Simulation summary

Task: estimate the DFT-LDA result for MgPb2Se4Sn (C2/m) (remark: doubtful: it includes the strain energy of another functional's geometry).
Answer: formation energy from the elements -0.65 eV per atom